Calculated properties

C₆H₁₂N₄O₈Sn (space group P-1, triclinic) | rVV10 (remark: doubtful) | length of lattice vector a 7.000 Å
Co₂GePtSn (space group Amm2, orthorhombic), external pressure of 6 GPa | GGA-PBEsol | length of lattice vector a 4.758 Å | cell parameter along the b axis 4.034 Å | lattice parameter c 8.265 Å | crystal density 10.56 g cm⁻³ | mean distance to the closest neighbouring atom 2.420 Å | mean Sn-site bond distance (CN = 7) 2.602 Å